triclinic NiNb₂S₄TeSe [P1̄] by r2SCAN meta-GGA (remark: doubtful: it includes the strain energy of another functional's geometry) → energy of mixing from NiNb2S4Se2 and NiNb2S4Te2 in the C2/m structure -0.925 meV/atom
triclinic ordered NiNb₂S₄Te₀.₅Se₁.₅ [P1] by PET-OMat-S (machine-learned potential) (remark: doubtful: it includes the strain energy of another functional's geometry) → energy of mixing from NiNb2S4Se2 and NiNb2S4Te2 in the C2/m structure 0.882 meV/atom